DFT results

When the splitting of a free SbOCl3 molecule into neutral SbCl3 and O fragments is calculated with ωB97M-V//ωB97X-D3(BJ) (remark: not checked against measurements), the bond dissociation energy at 0 K is 2.18 eV.